First-principles data

Q: What does DFT-r2SCAN give for B7 Sc3 W1 [Cmcm, orthorhombic]?
A: The B0 is 204 GPa.

Q: What does r2SCAN + SOC give for Rb2Pt(CN)4 (rubidium tetracyanoplatinate) [Imma, orthorhombic]?
A: The valence-band spin splitting is 0.00 meV, the spin-splitting coefficient αVB is 0.00 eV Å, the conduction band spin-splitting energy is 0.00 meV and the conduction band spin splitting parameter αc is 0.00 eV Å.